Computed values

[rev-vdW-DF2] 4H-SiC(0001) surface with 1 ML OH (one per outermost Si atom), ordered monolayer of the aminosilane C16H34F3NSi (O-H* + R-SiMe2(NMe2) → O-SiMe2R* + HNMe2, R = 12,12,12-trifluorododecyl), 2.44 molecules/nm², 1 per cell (remark: this kind of calculation missed its lab check; on the hexagonally stacked one of this polytype's two terraces; such changes were mostly too negative; the uncoated slab has two close forms, which differ in work function): WF shift vs. uncoated substrate (flat-band vacuum-level step) = 0.48 eV
[DFT-PBEsol] adsorbate-free Al(111), band of the antisymmetric Mo-C stretch of C bonded to Mo and O (3 modes per cell) at the reacting site after the step Mo(CO)6 → Mo(CO)5* + CO*, slab model with a cell area of 1.1 nm² (remark: such values missed their lab check in r2SCAN+rVV10; the product may have lower forms): harmonic freq. (intensity-weighted avg.) = 404 1/cm
[PBEsol on HSE06 geometries] wurtzite AlN (P63mc), Hf on Al's site next to Hf on Al's site, charge -1, spin 1/2, about Cs symmetry, nucleus: N with 2 Al at 1.77 to 1.83 Å and 2 Hf at 2.09 Å, 2.09 Å from the atom with the most spin (remark: the sign means little, as η is near 1): ¹⁴N NQCC = -0.70 MHz
[RPBE//rev-vdW-DF2] the reaction TaI2* → TaI* + I* on Al-terminated Al3Ta(110) precovered with 9.3 C per nm², 1.4 nm² cell (remark: this method puts whole depositions too far uphill; the surface itself rearranges; the layer rearranges into a lower form than its reference; a pose with a barely broken bond is lower; an adsorbed state may be short-lived; the layer has a lower arrangement that the search missed; the search may have missed a lower arrangement of the layer; may include a further rebuilding of the surface): energy of reaction with all species adsorbed separately = -0.56 eV
[rev-vdW-DF2//r²SCAN+rVV10] HfF4 in amorphous form, reaction Hf* + 4 F* + 2 H(Me2amd)(g) → Hf vacancy + HfF2(Me2amd)2(g) + 2 HF(g) (Me2amd = N,N'-dimethylacetamidinate) at a top Hf atom (originally bonded to 6 F), in-plane supercell area: 1.39 nm2 (remark: r2SCAN+rVV10 missed its lab check on which materials etch; one site of one small amorphous model): overall reaction energy per removed atom = 2.94 eV
[HSE06-D3(BJ)//r²SCAN+rVV10] CoCl2(10-14), reaction Co(NMe2)* + Cl* + HNMe2(g) → Co(NMe2)2* + HCl(g) at a top Co atom (originally bonded to 5 Cl), in-plane supercell area: 1.49 nm2 (remark: not checked against measurements): reaction energy ΔE for taking up the ligand = 0.97 eV
[RPBE] Ta grain-boundary diffusion in the (20-21)[1-210] symmetric tilt GB of HCP Ru (remark: the same calculation in r2SCAN missed its lab check): relative stability of substitutional Ta (energy above the lowest-energy Ta state there) = 0.00 eV, excess energy of the Ta_Ru–V_Ru defect complex over the most favorable Ta state there = 1.29 eV
[r²SCAN+rVV10] one S atom on free-standing monolayer 1H-MoS2 with O in place of one S of the upper face (remark: r2SCAN+rVV10 missed the one such barrier measured; bonds of the sheet break open; the guest pulls one of the sheet's atoms from its place; the atom probably desorbs more easily than it passes; changing places with one of the sheet's atoms may be far easier): activation energy for crossing the sheet downward from its landing site = 5.28 eV, barrier for passage through the layer for an atom arriving from below, measured from where it lands = 5.29 eV
[HSE06 on r²SCAN geometries] amorphous In-Zn oxide (In:Zn = 1:5), O atom (bonded to 3 In and 1 Zn; 3.54 Å from the defect) at interstitial H (charge +1; as a hydroxyl; nearest metals Zn at 2.4 Å, Zn at 2.5 Å, Zn at 2.5 Å, Zn at 2.6 Å and In at 2.7 Å) (remark: such values missed their lab check; a learned potential made the glass): ¹⁷O quadrupolar coupling constant C_Q = 2.76 MHz
[PBEsol on HSE06 geometries] o-hafnium dioxide (Pca21), N-for-O substitution next to a N-for-O substitution, charge +1, spin 1/2, on the O site with 3 Hf at a mean 2.10 Å and the O site with 3 Hf at a mean 2.10 Å, about C1 symmetry, nucleus: O with 4 Hf at 2.10 to 2.31 Å, 2.52 Å from the atom with the most spin (remark: the electron may be partly the host's own): isotropic ¹⁷O HFCC = -4.01 MHz, anisotropic ¹⁷O hyperfine coupling constant b (A∥ = a + 2b) = -1.73 MHz, ¹⁷O CQ = -1.47 MHz, N↑ − N↓ in the atom's Voronoi cell = 0.009 electrons
[rev-vdW-DF2] the reaction SiH3CH3* → CH3* + SiH3* on Si-terminated TaSi2(10-12) precovered with 15.7 F per nm², 1.53 nm² cell (remark: this method missed its lab check on clean surfaces' barriers; the surface itself rearranges; the layer rearranges into a lower form than its reference; the layer has a lower arrangement that the search missed; the barrier may be too high, as the path starts above the reactants' lowest state; counts from the reactant's rearranged layer; the top may be too high, as its layer is in a higher form than the reactant's; the search may have missed a lower arrangement of the layer; may include a further rebuilding of the surface): forward barrier Ea,fwd, referenced to the adsorbed reactant = 1.63 eV
[RPBE] GeTe (R3m), polar rhombohedral structure, in uniaxial strain normal to (0001), lateral lattice held: tensile Cauchy stress σ at a strain of 10.3% = 0.87 GPa, tensile Cauchy stress σ at a strain of 12% = 0.87 GPa, tensile Cauchy stress σ at a strain of 15% = 0.81 GPa
[hybrid DFT (HSE06)] anatase TiO2 (I41/amd), Co on Ti's site, charge +1, spin 1, about Cs symmetry, nucleus: Co with 6 O at 1.77 to 1.94 Å, part of the defect and with the most spin (remark: transition-metal guests' couplings missed their lab check; a lower, rearranged state exists; the orbital term is left out, and may be large): isotropic HFC a_iso for cobalt-59 = -84.2 MHz, anisotropic ⁵⁹Co hyperfine parameter b (A∥ = a + 2b) = -82.7 MHz
[hybrid DFT (HSE06)] beta-gallia, Be-for-Ga substitution next to an Al-for-Ga substitution, charge 0, spin 1/2, on the Ga site with 4 O at a mean 1.84 Å and the Ga site with 6 O at a mean 2.00 Å, about C1 symmetry, nucleus: Ga with 6 O at 1.92 to 2.08 Å, 2.08 Å from the atom with the most spin, the higher in isotropic coupling's size of 2 such (remark: the isotropic part lacks core polarization): A_iso(⁶⁹Ga) = -52.6 MHz, b(⁶⁹Ga) (axial hf term, A∥ = a + 2b) = -0.91 MHz
[DD-PBE0 on HSE06 geometries] cubic Y2O3 (Ia-3), interstitial H next to interstitial O, charge 0, spin 1/2, about C1 symmetry, nucleus: Y with 7 O at 2.25 to 2.38 Å, 2.26 Å from the atom with the most spin (remark: this charge is never the stable one; the isotropic part lacks core polarization): isotropic hyperfine constant a of yttrium-89 = 8.52 MHz, Y-89 axial HFCC b (A∥ = a_iso + 2b) = -0.48 MHz
[r²SCAN+rVV10] SnS-type SnGeSSe monolayer in which Ge and Se sit on the upper side and Sn and S on the lower side, transition state of coherent polarization reversal at fixed lattice (remark: not checked against measurements): d(Sn–Se) for 5-fold coordinated Sn = 2.67 Å, min. Sn-S bond length (Sn CN 5) = 2.69 Å, max d(Sn-S) for CN(Sn) = 5 = 3.30 Å, d(Ge–S) for 5-fold coordinated Ge = 2.35 Å, min. Ge-Se bond length (Ge CN 5) = 2.75 Å, max d(Ge-Se) for CN(Ge) = 5 = 3.19 Å